Computed values

r²SCAN predicts that V2Mn3Al [Cmmm, No. 65] (+1.6% uniaxial strain along [100]) (remark: doubtful) has a longest distance from Mn to its first shell of neighbours of 3.056 Å and a mean transverse strain of -0.185 %.
PBEsol gives Ti7MnGe4 [C2/m, No. 12] (-0.8% biaxial strain in the (001) plane) a longest distance from Mn to its first shell of neighbours of 2.553 Å and a strain normal to the (001) plane of 0.384 %.